Simulation summary

At the r²SCAN level, Si on La's site next to Y on La's site in hexagonal La2O3 (P-3m1) (charge +1) (remark: such values missed their lab check) shows an O 1s XPS binding energy shift from the pristine host (initial-state approximation, one atom 1.1 Å away from the defect center) of 0.74 eV, an O 1s XPS binding energy shift from the pristine host (initial-state approximation, one atom 1.9 Å away from the defect center) of 0.46 eV, an initial-state O 1s core-level binding-energy shift relative to the perfect crystal, averaged over 2 atoms 2.7 Å from the defect center of 0.14 eV, an initial-state O 1s core-level binding-energy shift relative to the perfect crystal, averaged over 2 atoms 2.9 Å from the defect center of 0.61 eV, an initial-state O 1s core-level binding-energy shift relative to the perfect crystal, averaged over 2 atoms 3.1 Å from the defect center of 0.14 eV and an O 1s XPS binding energy shift from the pristine host (initial-state approximation, one atom 4.0 Å away from the defect center) of 0.21 eV.

According to r²SCAN, the nitrogen–fluorine complex (N_O–F_O) in periclase (magnesium oxide) (q = 0) (remark: such values missed their lab check) has an initial-state O 1s core-level binding-energy shift relative to the perfect crystal, averaged over 3 atoms 3.9 Å from the defect center of 0.15 eV and an O 1s XPS binding energy shift from the pristine host (initial-state approximation, one atom 4.4 Å away from the defect center) of 0.16 eV.

According to r²SCAN, the titanium–magnesium complex (Ti_Zr–Mg_Zr) in monoclinic zirconium dioxide (P2₁/c, No. 14) (q = 0) (remark: such values missed their lab check) has an initial-state O 1s core-level binding energy shift relative to the pristine crystal for an atom 4.1 Å from the defect center (higher value of 2 inequivalent site types at that distance) of -0.19 eV and an O 1s XPS binding energy shift from the pristine host (initial-state approximation, one atom 6.1 Å away from the defect center) of 0.25 eV.

At the r²SCAN level, the tantalum–aluminum complex (Ta_Hf–Al_Zr) in ordered Hf₀.₅Zr₀.₅O₂ (Pc, No. 7) (polar orthorhombic phase, alternating Hf/Zr (001) layers, charge state -2) (remark: such values missed their lab check) shows an initial-state O 1s core-level binding energy shift relative to the pristine crystal for an atom 3.0 Å from the defect center (2nd highest value among 3 inequivalent site types at that distance) of -0.45 eV, an O 1s binding energy shift from the defect-free crystal in the initial-state approximation, for one atom 3.0 Å from the defect centre (highest value of 3 site types at this distance) of -0.03 eV, an O 1s binding energy shift from the defect-free crystal in the initial-state approximation, for one atom 3.2 Å from the defect centre (lower value of 2 site types at this distance) of -0.55 eV, an initial-state O 1s core-level binding energy shift relative to the pristine crystal for an atom 3.2 Å from the defect center (higher value of 2 inequivalent site types at that distance) of -0.08 eV, an O 1s XPS binding energy shift from the pristine host (initial-state approximation, one atom 3.8 Å away from the defect center) of -0.34 eV and an O 1s XPS binding energy shift from the pristine host (initial-state approximation, one atom 3.9 Å away from the defect center) of -0.03 eV.